Computed values

Si (space group Fd-3m) (relaxed [100] tensile loading at a fixed hydrostatic pressure of 8 GPa, with the pressurized crystal as the stress and strain reference) was studied in DFT (r2SCAN), where its separation of the neighboring silicon atoms pulled apart most under tensile loading to 12.5% strain equals 2.353 Å, its separation of the neighboring silicon atoms pulled apart most under tensile loading to 15% strain equals 2.366 Å, its separation of the neighboring silicon atoms pulled apart most under tensile loading to 17.5% strain equals 2.381 Å and its separation of the neighboring silicon atoms pulled apart most under tensile loading to 20% strain equals 2.396 Å.